First-principles data

W(110) (clean surface), full inhibitor layer of methoxytrimethylsilane (bound by SiMe3(OMe) → SiC4H11O* + ½ H2), surface cell area 1.48 nm², 2.7 molecules nm⁻² by r²SCAN+rVV10 (remark: a molecule has in effect broken) → average C-W bond length to the surface 2.32 Å, average O-W bond length to the surface 2.27 Å, average Si-W bond length to the surface 2.73 Å, mean Bader charge of the largest adsorbed fragment of a molecule -0.79 e, change in cell dipole moment relative to the uninhibited surface, positive with the positive end outward 1.86 e Å